crystal, symmetry, system, theory, remark, result
"breaking of the Si-C bond in a cluster model of SiC or SiCO, Si(OH)3-CH2SiH3, through acid hydrolysis with H3O⁺ in water", -, "extra explicit H2O: 4, etchant: 1 mol/L, pathway: direct, no adduct", r2SCAN-D4/SMD//B3LYP-D4, "this method missed its lab check; the change with temperature is unreliable; probably too high, as the hydronium must stay beside the bond", log10 of the Eyring rate constant per bond (s⁻¹) at 80 °C and 1 M etchant -9.9; log10 of the Eyring rate constant per bond (s⁻¹) at 160 °C and 1 M etchant -7.6
silicon (Si), P63/mmc, "(11-20) prismatic stacking fault, R = 1/2[1-101]", r2SCAN, -, dilatation normal to the fault plane 0.184 Å
outdiffusion of hydrogen at the RuAl(100) surface with Al termination, -, "subsurface (up to 2.15 Å deep) → surface, most stable site of each, for the weakest-bound H at 9.8 atoms/nm² (7/cell), others still adsorbed", BEEF-vdW on rescaled rev-vdW-DF2 geometries, not checked against measurements, "energy barrier for the entire pathway, neglecting zero-point vibrational energy 0.19 eV"
bare (10-10) surface of GaN, -, "etch step *NH2 + *NH → *N + NH3(g) (NH3 forming from NH2 and a neighbouring NH; once the site has reacted with 3 HCl), computational cell spanning 0.99 nm² in the surface plane", HSE06-D3(BJ)//r2SCAN+rVV10, not checked against measurements; a better way to the gas may need less, E_des of the gaseous product 1.53 eV
NH3 adsorbed on Ru(0001) precovered with 0.6 cymene per nm², -, "1.59 nm² cell, cymene: p-cymene", rev-vdW-DF2, -, net charge of the adsorbed species by Bader analysis 0.11 e; work-function difference between the surface with and without the adsorbate -0.38 eV; wavenumber of the stiffest harmonic adsorbate mode 3423 1/cm
molecular N2 interstitial defect in amorphous GaZnO (Ga/Zn = 1/5), -, "relative to N2 in the gas phase, for EF at the conduction band minimum", HSE06, a learned potential made the glass; not checked against measurements; without dispersion, s.d. of the q = 0 defect formation energy (DFE) among sites next to voids 0.43 eV
AlN(10-10) surface with each top-layer Al capped by one NH2 and each top-layer N by one H, -, "band of the antisymmetric N-H stretch of NH2 bonded to Al and Hf (one mode per cell) at the reacting site after the step N-H* + HfCl4 → N-HfCl3* + HCl, cell covering 0.9 square nanometres", PBEsol, the product may have lower forms, average bond length for the stretching mode 1.031 Å
formation of dissolved [Zn(C8H4O4)(H2O)5] from [Zn(H2O)6]²⁺ and C8H4O4²⁻ in water with release of H2O, -, "ligand, in any protonation state: phthalate", PBE0-D3(BJ)/SMD//B3LYP-D4 with no outer waters, the same calculation in ωB97M-V/SMD missed its lab check; the method's mean absolute error on like measurements is 8.8 log units, log10 of the association constant at 25 °C 11.6
amorphous indium-zinc oxide (5:1 In:Zn), -, "O atom (bonded to 3 In and 1 Zn; 2.86 Å from the defect) at interstitial H (charge -1; as a hydroxyl; nearest metals In at 2.6 Å, In at 2.7 Å, In at 2.8 Å, In at 2.9 Å and In at 2.9 Å)", LAK on r2SCAN geometries, "such values missed their lab check; a learned potential made the glass; it may ionize in a larger cell; metals trap two of the electrons, and in HSE06 such forms are almost never as stable as charge +1; includes a lasting rearrangement of the glass", ¹⁷O QCC (C_Q) 2.49 MHz
gas-phase reaction GeH3(NHMe) → GeH3 + NHMe, -, -, CCSD(T)//PBE0-D3(BJ), not checked against measurements, bond dissociation enthalpy at 298 K 323.5 kJ mol⁻¹
bare NiAl(110) surface, -, "reaction aniline → C6H6N* + H* (by C-H scission), cell footprint 0.92 nm²", r2SCAN+rVV10, -, C–H separation at the saddle point for the bond that breaks 1.50 Å; minimum possible magnitude of the transition state's imaginary frequency 910 1/cm
gaseous RuH, -, name: ruthenium monohydride, ωB97M-V//ωB97X-D3(BJ), "not checked against measurements; not a one-electron transition, so may not be a spectrum's first strong band", ionization energy without geometry relaxation 8.24 eV